Relaxed structures from a DFT study of the reaction GeH3SiH3(g) → GeH2SiH3* + H* (dissociative adsorption; GeH2SiH3 goes to the Ge rest atom and H to the Ge adatom) at an adatom and the nearest rest atom (bare Ge and bare Ge) on clean Ge(111)-2×2 with adatoms

They can include metastable forms and reference structures, such as a clean host or a free molecule. Learned potentials proposed many of the starting structures, and made any amorphous part.

A slab (Ge100H18Si), relaxed in r2SCAN+rVV10 with the first 36 atoms held:
119
Lattice="13.8573 0 0 6.9286 12.0007 0 0 0 30" pbc="T T F"
H 0 0 6
H 6.929 0 6
H 3.464 2 6
H 10.393 2 6
H 6.929 4 6
H 13.857 4 6
H 3.464 6 6
H 10.393 6 6
H 6.929 8.001 6
H 13.857 8.001 6
H 10.393 10.001 6
H 17.322 10.001 6
Ge 0 0 7.54
Ge 6.929 0 7.54
Ge 3.464 2 7.54
Ge 10.393 2 7.54
Ge 6.929 4 7.54
Ge 13.857 4 7.54
Ge 3.464 6 7.54
Ge 10.393 6 7.54
Ge 6.929 8.001 7.54
Ge 13.857 8.001 7.54
Ge 10.393 10.001 7.54
Ge 17.322 10.001 7.54
Ge 2.309 0 8.357
Ge 9.238 0 8.357
Ge 5.774 2 8.357
Ge 12.703 2 8.357
Ge 2.309 4 8.357
Ge 9.238 4 8.357
Ge 5.774 6 8.357
Ge 12.703 6 8.357
Ge 9.238 8.001 8.357
Ge 16.167 8.001 8.357
Ge 5.774 10.001 8.357
Ge 12.703 10.001 8.357
Ge 2.304 0.009 10.808
Ge 5.773 2.001 10.761
Ge 12.71 2.001 10.807
Ge 9.233 4.009 10.807
Ge 16.161 3.994 10.808
Ge 5.782 6.002 10.808
Ge 12.702 6.001 10.761
Ge 9.234 7.995 10.807
Ge 16.162 8.009 10.807
Ge 5.773 10.001 10.761
Ge 12.711 10.002 10.808
Ge 16.162 11.993 10.808
Ge 4.63 0.02 11.596
Ge 8.061 2 11.596
Ge 4.63 3.981 11.595
Ge 11.559 4.02 11.597
Ge 14.989 6 11.597
Ge 4.63 8.02 11.598
Ge 11.559 7.981 11.596
Ge 8.06 10.001 11.597
Ge 18.488 11.981 11.597
Ge 15.011 2.001 11.668
Ge 8.084 6.003 11.666
Ge 15.013 10 11.668
Ge 4.659 0.074 14.047
Ge 7.998 2.001 14.047
Ge 4.659 3.928 14.046
Ge 11.589 4.075 14.048
Ge 14.925 6.002 14.049
Ge 11.59 7.927 14.047
Ge 18.516 8.075 14.049
Ge 7.996 10.003 14.048
Ge 18.518 11.927 14.048
Ge 15.009 2.003 14.142
Ge 8.084 6.007 14.14
Ge 15.012 10.001 14.143
Ge 10.393 1.999 14.479
Ge 3.463 6 14.48
Ge 10.392 9.999 14.476
Ge 13.86 0.009 15.004
Ge 3.453 2.001 14.998
Ge 6.934 4.012 14.99
Ge 13.86 3.994 15.004
Ge 10.385 6.001 15.002
Ge 6.931 7.995 15.003
Ge 13.861 8.008 15.003
Ge 17.313 10.001 15.005
Ge 13.86 11.992 14.998
Ge 10.386 2.015 16.87
Ge 17.309 6.016 16.872
Ge 10.382 10.015 16.867
Ge 6.845 0.14 17.498
Ge 3.621 2.011 17.496
Ge 6.846 3.877 17.486
Ge 13.769 4.151 17.508
Ge 10.56 6.011 17.504
Ge 13.766 7.862 17.506
Ge 6.841 8.153 17.506
Ge 17.487 10.01 17.508
Ge 20.693 11.864 17.506
Ge 9.287 0.097 18.032
Ge 12.59 2.006 18.032
Ge 9.287 3.921 18.031
Ge 16.216 4.097 18.035
Ge 5.662 6.008 18.027
Ge 16.213 7.92 18.035
Ge 9.288 8.098 18.028
Ge 12.589 10.004 18.029
Ge 9.285 11.919 18.031
Ge 5.78 2.014 18.708
Ge 12.7 6.005 18.763
Ge 19.629 10.005 18.764
Ge 10.378 2.004 19.464
Ge 3.463 5.999 19.466
Ge 10.391 10.004 19.46
H 3.28 1.613 20.801
H 13.03 11.607 21.097
H 4.571 3.533 21.518
H 7.397 1.554 21.883
Si 4.189 2.137 21.855
Ge 6.11 0.762 22.097
H 3.43 2.162 23.135
H 6.163 0.153 23.502

A slab (Ge100H18Si), relaxed in r2SCAN+rVV10 with the first 36 atoms held:
119
Lattice="13.8573 0 0 6.9286 12.0007 0 0 0 30" pbc="T T F"
H 0 0 6
H 6.929 0 6
H 3.464 2 6
H 10.393 2 6
H 6.929 4 6
H 13.857 4 6
H 3.464 6 6
H 10.393 6 6
H 6.929 8.001 6
H 13.857 8.001 6
H 10.393 10.001 6
H 17.322 10.001 6
Ge 0 0 7.54
Ge 6.929 0 7.54
Ge 3.464 2 7.54
Ge 10.393 2 7.54
Ge 6.929 4 7.54
Ge 13.857 4 7.54
Ge 3.464 6 7.54
Ge 10.393 6 7.54
Ge 6.929 8.001 7.54
Ge 13.857 8.001 7.54
Ge 10.393 10.001 7.54
Ge 17.322 10.001 7.54
Ge 2.309 0 8.357
Ge 9.238 0 8.357
Ge 5.774 2 8.357
Ge 12.703 2 8.357
Ge 2.309 4 8.357
Ge 9.238 4 8.357
Ge 5.774 6 8.357
Ge 12.703 6 8.357
Ge 9.238 8.001 8.357
Ge 16.167 8.001 8.357
Ge 5.774 10.001 8.357
Ge 12.703 10.001 8.357
Ge 2.304 0.009 10.807
Ge 5.773 2.001 10.76
Ge 12.709 2.001 10.808
Ge 2.304 3.993 10.807
Ge 9.232 4.009 10.808
Ge 5.781 6.001 10.808
Ge 12.701 6 10.76
Ge 9.232 7.993 10.807
Ge 16.161 8.009 10.807
Ge 12.71 10.001 10.808
Ge 19.629 10.001 10.76
Ge 16.161 11.994 10.808
Ge 4.63 0.02 11.596
Ge 8.06 2 11.597
Ge 4.63 3.98 11.596
Ge 11.558 4.02 11.597
Ge 14.988 6 11.595
Ge 4.629 8.02 11.596
Ge 11.558 7.98 11.595
Ge 8.059 10 11.594
Ge 18.486 11.981 11.596
Ge 15.01 2.001 11.668
Ge 8.082 6 11.67
Ge 15.011 10.001 11.67
Ge 4.659 0.075 14.047
Ge 7.997 2.002 14.049
Ge 4.661 3.927 14.047
Ge 11.587 4.076 14.048
Ge 14.925 6.002 14.045
Ge 11.588 7.926 14.045
Ge 18.516 8.075 14.046
Ge 7.996 10.002 14.045
Ge 18.517 11.927 14.046
Ge 15.008 2.003 14.143
Ge 8.081 6.002 14.146
Ge 15.01 10.003 14.145
Ge 10.393 1.999 14.477
Ge 3.463 5.999 14.474
Ge 10.392 9.999 14.472
Ge 13.86 0.008 14.999
Ge 3.453 2.001 14.999
Ge 6.931 4.008 15.005
Ge 13.859 3.996 15.002
Ge 10.382 6.001 15.004
Ge 6.93 7.995 15.002
Ge 13.859 8.007 14.998
Ge 17.313 10.001 15.002
Ge 13.858 11.996 15.004
Ge 10.379 2.018 16.869
Ge 17.313 6.016 16.866
Ge 10.374 10.018 16.862
Ge 6.837 0.152 17.506
Ge 3.624 2.01 17.5
Ge 6.834 3.862 17.508
Ge 13.767 4.154 17.504
Ge 10.556 6.01 17.508
Ge 13.763 7.863 17.496
Ge 6.837 8.153 17.504
Ge 17.484 10.011 17.503
Ge 20.692 11.861 17.5
Ge 9.286 0.098 18.027
Ge 12.593 2.006 18.022
Ge 9.282 3.918 18.038
Ge 16.215 4.101 18.025
Ge 5.661 6.007 18.028
Ge 16.21 7.921 18.025
Ge 9.284 8.101 18.026
Ge 12.586 10.007 18.017
Ge 9.28 11.92 18.028
Ge 5.76 2.005 18.759
Ge 12.7 6.009 18.762
Ge 19.627 10.006 18.762
Ge 10.394 1.999 19.462
Ge 17.313 6.01 19.462
Ge 10.39 10.008 19.455
H 14.663 9.772 20.028
H 16.864 10.181 20.945
H 7.803 1.227 21.31
Si 15.42 10.055 21.279
H 15.231 8.911 22.206
Ge 7.663 0.041 22.26
H 13.114 11.886 22.608
H 8.425 0.359 23.544

A slab (Ge100H18Si), relaxed in r2SCAN+rVV10 with the first 36 atoms held:
119
Lattice="13.8573 0 0 6.9286 12.0007 0 0 0 30" pbc="T T F"
H 0 0 6
H 6.929 0 6
H 3.464 2 6
H 10.393 2 6
H 6.929 4 6
H 13.857 4 6
H 3.464 6 6
H 10.393 6 6
H 6.929 8.001 6
H 13.857 8.001 6
H 10.393 10.001 6
H 17.322 10.001 6
Ge 0 0 7.54
Ge 6.929 0 7.54
Ge 3.464 2 7.54
Ge 10.393 2 7.54
Ge 6.929 4 7.54
Ge 13.857 4 7.54
Ge 3.464 6 7.54
Ge 10.393 6 7.54
Ge 6.929 8.001 7.54
Ge 13.857 8.001 7.54
Ge 10.393 10.001 7.54
Ge 17.322 10.001 7.54
Ge 2.309 0 8.357
Ge 9.238 0 8.357
Ge 5.774 2 8.357
Ge 12.703 2 8.357
Ge 2.309 4 8.357
Ge 9.238 4 8.357
Ge 5.774 6 8.357
Ge 12.703 6 8.357
Ge 9.238 8.001 8.357
Ge 16.167 8.001 8.357
Ge 5.774 10.001 8.357
Ge 12.703 10.001 8.357
Ge 2.305 0.009 10.808
Ge 5.773 2 10.76
Ge 12.71 2.002 10.808
Ge 9.233 4.009 10.807
Ge 16.161 3.994 10.807
Ge 5.782 6.002 10.807
Ge 12.701 6.002 10.76
Ge 9.234 7.994 10.807
Ge 16.162 8.01 10.808
Ge 5.774 10.002 10.76
Ge 12.71 10.002 10.808
Ge 16.162 11.993 10.807
Ge 4.631 0.02 11.598
Ge 8.061 2 11.595
Ge 4.63 3.981 11.593
Ge 11.559 4.021 11.596
Ge 14.989 6.002 11.596
Ge 4.631 8.021 11.596
Ge 11.559 7.981 11.598
Ge 8.061 10.001 11.597
Ge 18.488 11.981 11.595
Ge 15.011 2.001 11.668
Ge 8.084 6.002 11.668
Ge 15.011 10.001 11.671
Ge 4.66 0.074 14.049
Ge 7.999 2 14.045
Ge 4.66 3.927 14.042
Ge 11.588 4.077 14.047
Ge 14.925 6.004 14.046
Ge 11.589 7.927 14.05
Ge 18.517 8.077 14.047
Ge 7.998 10.002 14.047
Ge 18.518 11.926 14.045
Ge 15.009 2.003 14.143
Ge 8.082 6.004 14.143
Ge 15.01 10.003 14.147
Ge 10.395 1.999 14.474
Ge 3.464 5.999 14.473
Ge 10.392 9.999 14.48
Ge 13.86 0.008 15
Ge 3.454 2.002 14.997
Ge 6.932 4.007 14.992
Ge 13.86 3.997 15
Ge 10.382 6.001 15.006
Ge 6.931 7.995 15.003
Ge 13.86 8.009 15.006
Ge 17.312 10.001 15.003
Ge 13.86 11.997 15.006
Ge 10.382 2.017 16.864
Ge 17.307 6.024 16.864
Ge 10.386 10.016 16.873
Ge 6.843 0.156 17.51
Ge 3.623 2.015 17.497
Ge 6.836 3.866 17.487
Ge 13.769 4.156 17.503
Ge 10.554 6.011 17.51
Ge 13.764 7.863 17.509
Ge 6.842 8.154 17.506
Ge 17.485 10.013 17.505
Ge 20.694 11.863 17.502
Ge 9.29 0.102 18.032
Ge 12.594 2.009 18.018
Ge 9.281 3.917 18.025
Ge 16.215 4.104 18.024
Ge 5.663 6.008 18.016
Ge 16.212 7.922 18.035
Ge 9.288 8.101 18.037
Ge 12.594 10.011 18.032
Ge 9.283 11.923 18.028
Ge 5.764 2.017 18.748
Ge 12.697 6.005 18.764
Ge 19.627 10.007 18.762
Ge 10.394 2.006 19.457
Ge 3.468 6.004 19.456
Ge 10.388 10.014 19.466
H 7.163 4.867 20.435
H 7.953 1.283 21.32
Ge 7.754 4.47 21.786
H 9.251 4.771 21.75
Si 7.358 2.199 22.325
H 5.903 1.933 22.432
H 7.12 5.365 22.85
H 7.996 1.928 23.641
